First-principles data

r2SCAN run on titanium trialuminide (I4/mmm), bound I–vacancy pair, with the vacancy on the Ti site,, 3 Ti and 9 Al neighbouring I, after migration of one Al from its own sublattice to that of Ti finished: I vibrational energy ħω (lowest of three modes, frozen host lattice) = 16 meV, ħω_2 of I in the frozen host (ω1 ≤ ω2 ≤ ω3) = 17 meV, highest vibrational mode energy ħω of I (host atoms fixed) = 18 meV